Computed values

one Mg adatom at the A step of Pd(111), the step with a square microfacet by RPBE (remark: the slab's magnetism may be an artefact) => ΔE(terrace → step foot) -0.763 eV
a single Ta adatom at an A step (with a square microfacet) of Au(111) by r2SCAN+rVV10 (remark: the adatom is metastable, as it's lower once it enters or rearranges the surface) => ΔE(terrace → step foot) -1.569 eV